{"compound": "adsorbed Ti(CH3)(NH3)Cl3 on N/Ti-terminated TiN(100)", "method": "rev-vdW-DF2", "shortest bond from adsorbate Ti to surface N [Å]": 2.02, "shortest bond from adsorbate Ti to surface Ti [Å]": 2.97, "shortest bond from adsorbate C to surface Ti [Å]": 2.43, "shortest bond from adsorbate H to surface Ti [Å]": 2.13, "shortest bond from adsorbate Cl to surface Ti [Å]": 2.49, "Ti-C bond length within the adsorbate [Å]": 2.22}